DFT results

PBE0-D3(BJ)//ωB97X-D3(BJ) run on gaseous S(O)H, name: hydridooxosulfur (remark: not checked against measurements) finished: ionisation energy (vertical) = 10.34 eV, adiabatic IP = 10.22 eV, vertical electron affinity (VEA) = 1.00 eV, anion vertical electron detachment energy (VEDE) = 1.23 eV
PBE0-D3(BJ)//ωB97X-D3(BJ) run on gaseous Rh(SiH3)(CO)3, name: tricarbonyl(silyl)rhodium (remark: not checked against measurements) finished: ionisation energy (vertical) = 8.59 eV, adiabatic IP = 8.21 eV, vertical electron affinity (VEA) = 1.31 eV, adiabatic electron affinity (EA_a) = 1.68 eV, anion vertical electron detachment energy (VEDE) = 2.48 eV
ωB97M-V//ωB97X-D3(BJ) run on gaseous AgCl, name: silver monochloride finished: ionisation energy (vertical) = 9.95 eV
PBE0-D3(BJ)//ωB97X-D3(BJ) run on gaseous BHF2, name: difluoroborane finished: ionisation energy (vertical) = 14.02 eV
B2GP-PLYP-D3(BJ)//ωB97X-D3(BJ) run on gaseous SiF(NCO), name: fluoro(isocyanato)silicon (remark: not checked against measurements) finished: ionisation energy (vertical) = 10.18 eV, adiabatic IP = 9.70 eV, vertical electron affinity (VEA) = 0.54 eV, adiabatic electron affinity (EA_a) = 0.78 eV, anion vertical electron detachment energy (VEDE) = 1.00 eV
r2SCAN-D4//ωB97X-D3(BJ) run on gaseous Ti(OiPr)2, name: diisopropoxotitanium (remark: not checked against measurements) finished: ionisation energy (vertical) = 6.38 eV, adiabatic IP = 6.06 eV, vertical electron affinity (VEA) = 0.30 eV, adiabatic electron affinity (EA_a) = 0.35 eV, anion vertical electron detachment energy (VEDE) = 0.37 eV
B2GP-PLYP-D3(BJ)//ωB97X-D3(BJ) run on gaseous MoH4, name: molybdenum tetrahydride (remark: not checked against measurements) finished: ionisation energy (vertical) = 9.41 eV, first adiabatic ionization energy (cation relaxes to a rearranged structure) = 7.88 eV, vertical electron affinity (VEA) = 0.56 eV, adiabatic electron affinity (EA_a) = 1.17 eV, anion vertical electron detachment energy (VEDE) = 1.65 eV
PBE0-D3(BJ)//ωB97X-D3(BJ) run on gaseous RhH(CO)2, name: dicarbonylhydridorhodium (remark: not checked against measurements) finished: ionisation energy (vertical) = 8.26 eV, adiabatic IP = 8.07 eV, vertical electron affinity (VEA) = 1.00 eV, adiabatic electron affinity (EA_a) = 1.26 eV, anion vertical electron detachment energy (VEDE) = 1.88 eV
r2SCAN-D4//ωB97X-D3(BJ) run on gaseous MgClI, name: chloroiodomagnesium (remark: this method's mean absolute error is over its lab check's limit) finished: ionisation energy (vertical) = 9.72 eV
CCSD(T)//ωB97X-D3(BJ) run on gaseous IrOCl4, name: tetrachlorooxoiridium (remark: not checked against measurements; lacks the spin-orbit correction) finished: ionisation energy (vertical) = 10.40 eV
ωB97M-V//ωB97X-D3(BJ) run on gaseous C3F8, name: octafluoropropane (remark: probably too low, as the hole spreads too widely) finished: ionisation energy (vertical) = 13.39 eV
ωB97M-V//ωB97X-D3(BJ) run on gaseous SiMe(NH2)3, name: triamino(methyl)silane (remark: not checked against measurements) finished: ionisation energy (vertical) = 9.14 eV, adiabatic IP = 8.48 eV